First-principles data

compound	space group	theory	remark	E_form [eV atom⁻¹]
rhombohedral ordered Ge0.5Si0.5C	R3m, #160	RPA@r2SCAN	-	0.64
In2Al3AsBi4	R3m	PBEsol+D3(BJ)	-	0.14
monoclinic ordered Zr0.5Ti0.5SeS	P2/m, #10	rev-vdW-DF2	-	-1.41
orthorhombic sodium tetraselenophosphate	Pmn2_1, #31	optB88-vdW	doubtful: it includes the strain energy of another functional's geometry	-0.70
monoclinic Mn2Na3O6Sb	C2/m, #12	DFT (r2SCAN)	-	-1.94
Na2BrI	P4/mmm	DFT (LDA)	-	-1.64
trigonal O9Sr3Ta2Ti	P-3m1, #164	DFT (PBEsol)	-	-3.11
rhombohedral Ag3As2CsRb2	R-3m, #166	vdW-DF-cx	doubtful: it includes the strain energy of another functional's geometry	-0.38